First-principles data

[r2SCAN+rVV10] a 6-atom Ta cluster on Ru(0001), unreacted with the surface (remark: this method missed its lab check; a larger cell may hold a lower, longer shape): energy of the heaped or upright form less the flat-lying form = 1.57 eV
[PBEsol] a 6-atom Cu cluster on bare α-Al2O3(0001), unreacted with the surface (remark: the same calculation in r2SCAN+rVV10 missed its lab check; the flat form isn't level): energy of the heaped or upright form less the flat-lying form = 0.45 eV
[PBEsol] Al cluster with 5 atoms on Ag(111), unreacted with the surface (remark: the same calculation in r2SCAN+rVV10 missed its lab check): energy of the heaped or upright form less the flat-lying form = 0.60 eV
[PBEsol] clean W-terminated WC(0001) surface with an adsorbed Ag_5 cluster, unreacted with the surface (remark: the same calculation in r2SCAN+rVV10 missed its lab check): energy of the heaped or upright form less the flat-lying form = 0.71 eV
[RPBE] Pd_4/TiN(100) (clean surface), unreacted with the surface (remark: the same calculation in r2SCAN+rVV10 missed its lab check): energy of the heaped or upright form less the flat-lying form = -0.38 eV
[RPBE] W cluster with 6 atoms on Mo(110), unreacted with the surface (remark: the same calculation in r2SCAN+rVV10 missed its lab check): energy of the heaped or upright form less the flat-lying form = 1.75 eV
[r2SCAN+rVV10] In_3 cluster on monolayer WSe2, unreacted with the surface (remark: this method missed its lab check): energy of the heaped or upright form less the flat-lying form = 0.30 eV
[HSE06+D3(BJ)//r2SCAN+rVV10] 2-atom platinum cluster supported on the bare (10-10) surface of wurtzite ZnO, unreacted with the surface (remark: the same calculation in r2SCAN+rVV10 missed its lab check): energy of the heaped or upright form less the flat-lying form = 1.06 eV
[r2SCAN+rVV10] a 4-atom Mo cluster on a free monolayer of MoS2, with one top S in 16 missing, unreacted with the surface (remark: this method missed its lab check; rests on an intact structure that is metastable against reacting with the surface; the flat form isn't level): energy of the heaped or upright form less the flat-lying form = -0.18 eV
[rev-vdW-DF2] cluster of 2 Cu atoms on Si(100)-(2×1) whose dimers each bear one OH group and one H atom, with the OH groups confined to one side of the row, unreacted with the surface (remark: the same calculation in r2SCAN+rVV10 missed its lab check; an atom lies within the surface): energy of the heaped or upright form less the flat-lying form = 0.38 eV
[rev-vdW-DF2] Ir_2/MgO(100) (clean surface), unreacted with the surface (remark: the same calculation in r2SCAN+rVV10 missed its lab check): energy of the heaped or upright form less the flat-lying form = -0.14 eV
[RPBE] Co_5/NiAl(110) (clean surface), unreacted with the surface (remark: the same calculation in r2SCAN+rVV10 missed its lab check): energy of the heaped or upright form less the flat-lying form = 0.10 eV
[HSE06+D3(BJ)//r2SCAN+rVV10] Al_4/InP(110) (clean surface), unreacted with the surface (remark: the same calculation in r2SCAN+rVV10 missed its lab check; may include a change of the surface itself; rests on an intact structure that is metastable against reacting with the surface; the program warned about an electronic state; the heaped form may be barely stable, or a saddle; the flat form isn't level): energy of the heaped or upright form less the flat-lying form = 0.99 eV
[PBEsol] Al cluster with 6 atoms on Rh(111), unreacted with the surface (remark: the same calculation in r2SCAN+rVV10 missed its lab check; a larger cell may hold a lower, longer shape): energy of the heaped or upright form less the flat-lying form = 2.54 eV
[PBEsol] 6-atom Rh cluster on bare β-Mo2N(001), unreacted with the surface (remark: the same calculation in r2SCAN+rVV10 missed its lab check; the flat form isn't level): energy of the heaped or upright form less the flat-lying form = 0.38 eV
[HSE06+D3(BJ)//r2SCAN+rVV10] Rh_2 on clean α-MoO3(010), unreacted with the surface (remark: the same calculation in r2SCAN+rVV10 missed its lab check; an atom lies within the surface; the program warned about an electronic state): energy of the heaped or upright form less the flat-lying form = -0.13 eV
[RPBE] Al_6 on clean Ta-terminated θ-TaN(0001), unreacted with the surface (remark: the same calculation in r2SCAN+rVV10 missed its lab check): energy of the heaped or upright form less the flat-lying form = 1.61 eV
[rev-vdW-DF2] a 6-atom Al cluster on graphene, unreacted with the surface (remark: the same calculation in r2SCAN+rVV10 missed its lab check; the program warned about an electronic state): energy of the heaped or upright form less the flat-lying form = -0.45 eV
[rev-vdW-DF2] 6-atom In cluster supported on α-cristobalite SiO2(101) with a single-silanol density of 4.9 nm⁻², unreacted with the surface (remark: the same calculation in r2SCAN+rVV10 missed its lab check; the flat form isn't level): energy of the heaped or upright form less the flat-lying form = -0.15 eV
[RPBE] Pd cluster with 6 atoms on Cu(100), unreacted with the surface (remark: the same calculation in r2SCAN+rVV10 missed its lab check; a larger cell may hold a lower, longer shape): energy of the heaped or upright form less the flat-lying form = 0.80 eV
[r2SCAN+rVV10] a 3-atom Ta cluster on bare TiC(100), unreacted with the surface (remark: this method missed its lab check; rests on an intact structure that is metastable against reacting with the surface): energy of the heaped or upright form less the flat-lying form = 3.00 eV
[r2SCAN+rVV10] Pd_3 cluster on the clean m-HfO2(-111) surface, unreacted with the surface (remark: this method missed its lab check): energy of the heaped or upright form less the flat-lying form = 0.41 eV
[rev-vdW-DF2] Ni 2-mer on monolayer hexagonal BN, unreacted with the surface (remark: the same calculation in r2SCAN+rVV10 missed its lab check): energy of the heaped or upright form less the flat-lying form = -0.15 eV
[HSE06+D3(BJ)//r2SCAN+rVV10] Ta_6/GaN(10-10) (clean surface), unreacted with the surface (remark: the same calculation in r2SCAN+rVV10 missed its lab check; a larger cell may hold a lower, longer shape; rests on an intact structure that is metastable against reacting with the surface; the flat form isn't level): energy of the heaped or upright form less the flat-lying form = 0.80 eV
[PBEsol] Pt_3/TaC(100) (clean surface), unreacted with the surface (remark: the same calculation in r2SCAN+rVV10 missed its lab check): energy of the heaped or upright form less the flat-lying form = 0.63 eV